DFT results

We ran HISS on Fe on Hf's site in monoclinic HfO2 in P21/c (net spin 5 μB at charge -1 and 4 μB at charge -2) and found that its configuration coordinate displacement ΔQ for the -1/-2 transition is 1.63 amu^½ Å and its largest atomic displacement between the -1 and -2 charge states is 0.15 Å.